Calculated properties

Crystal & Symmetry & Case & Theory & Remark & Result \\
\hline
octafluorocyclobutane adsorbed on Si(100)-(2×1), with one OH and one H on each dimer, and every OH on the same side of the row & - & coverage 0.85 per nm², intact & rev-vdW-DF2//r²SCAN+rVV10 & not checked against measurements & adsorption energy E$_{ads}$ (negative = exothermic) -0.30 eV \\
amorphous SiO2 with 4.1 OH per nm² & - & reaction O-H* + Hf(NMe2)4 → O-Hf(NMe2)3* + HNMe2 (Hf(NMe2)4 = tetrakis(dimethylamido)hafnium) at a full inhibitor layer of bis(dimethylamino)dimethylsilane (bound by SiMe2(NMe2)2 + H* → SiC4H12N* + C2H7N; 2.1 per nm²), less one molecule per cell,, 1.45 nm² cell, gas at 10 Pa & transition-state theory on r²SCAN+rVV10 & not checked against measurements; one patch of a glass that a learned potential made; the reference layer relaxed to a lower form; the slab has a lower form; with estimated vibrations & E$_{a}$ for desorption of the gaseous product (Arrhenius, 250 °C) 0.55 eV; log10 A (s⁻¹) for desorption of the gaseous product at 250 °C 16.8; log10[k$_{des}$(product) (s⁻¹)] at 250 °C 11.5 \\
Hf1 Ni1 P1 & Pnma & r2SCAN structure, axes b < a < c & r²SCAN + Boltzmann transport with a constant mean free path & this method missed its lab check; the bands' parts of the mean Hall coefficient nearly cancel, so unequal scattering could change even its sign & effective carrier density derived from the magnitude of the averaged Hall coefficient at 295 K 3.50 ×10²² cm⁻³; Hall mobility at 295 K normalized to a 1 nm mean free path 0.864 cm² V⁻¹ s⁻¹ \\
Re (rhenium) & P6$_{3}$/mmc & point defect $\mathrm{Si_{Re}}$ & optB86b-vdW on r²SCAN geometries & not checked against measurements & heat of solution of Si from bulk silicon 0.12 eV \\
Ge–O scission in SiGe oxide by F⁻(aq) (cluster model: GeF$_{3}$-OSiH$_{3}$) & - & 3 further explicit waters, etchant at 1 mol/L, associative path & PBE0-D3(BJ)/SMD//B3LYP-D4 & this method missed its lab check & ΔG‡ at 25 °C (maximum rise in G from the reactants or any prior minimum) 41.7 kJ/mol; decadic logarithm of the Eyring–Polanyi rate per bond in s⁻¹ at 25 °C with etchant at 1 mol dm⁻³ 5.5 \\
Na single atom + V_Se(top) + V_Se(bottom), same column, in free-standing 1H-MoSe$_{2}$ monolayer & - & - & r²SCAN+rVV10 & not checked against measurements & cross-layer diffusion barrier starting at the landing site 4.33 eV \\
SiCHCH$_{2}$* → CH$_{2}$CH* + Si* on the Al-terminated θ-CuAl$_{2}$(001) surface & - & - & rev-vdW-DF2 & not checked against measurements & reaction energy E$_{rxn}$, non-interacting separate adsorbates -0.83 eV \\
AlN (aluminum nitride) & - & point defect $\mathrm{As_{N}}$, charge +1, 1 unpaired electron, no free-carrier scattering, 1e20 defects/cm³, averaged over directions & PBEsol (partly with r²SCAN force constants) + T-matrix and Boltzmann transport & the same calculation in r2SCAN missed its lab check on dopants that give free carriers; the defect's scattering is probably a little low; leaves out scattering by the defect's spin or reorientation; from a small supercell, whose images affect the defect strongly; sensitive to a small gap between the defect's levels & thermal conductivity (lattice part, 200 K) 109 W/m·K; thermal conductivity (lattice part, 400 K) 69.9 W/m·K; thermal conductivity (lattice part, 600 K) 53.5 W/m·K \\
gas-phase reaction BH2 → BH + H & - & - & ωB97M-V//PBE0-D3(BJ) & not checked against measurements & bond dissociation enthalpy (BDE) at 298 K 340.8 kJ/mol; Gibbs free energy change of the reaction at 298 K and 1 bar 313 kJ/mol; Gibbs free energy change of the reaction at 500 K and 1 bar 294 kJ/mol; Gibbs free energy change of the reaction at 700 K and 1 bar 274 kJ/mol \\
N segregated at the Σ3 (111)[1$\bar{1}$0] symmetric tilt grain boundary in fcc Cu & - & substituting for Cu 0.9 Å from the boundary plane, one solute atom per 0.66 nm² & r2SCAN & this method missed its lab check; the solute relaxes over 1 Å off that site & ΔE$_{seg}$ from a bulk Cu interstitial site (negative = attractive) 0.76 eV \\
CH$_{2}$NH(ads) → CH$_{2}$N(ads) + H(ads) on Si-terminated IrSi(011) (axes b < a < c) & - & - & r²SCAN+rVV10//rev-vdW-DF2 & not checked against measurements & reaction energy E$_{rxn}$, non-interacting separate adsorbates 0.43 eV \\
bare wurtzite ZnO(10-10) & - & top Zn atom (originally bonded to 3 O) carrying 2 Cl and 2 NH3 (the surface has 2 H on its O atoms), 1.34 nm² cell & r²SCAN+rVV10 & a state may be metastable & Bader charge q of the zinc atom 1.24 e; total Bader charge of the ligands -1.13 e; displacement of the Zn atom toward the vacuum 2.29 angstrom; minimum Zn-surface bond length 1.95 angstrom; residual coordination number of the Zn atom to the surface 1 \\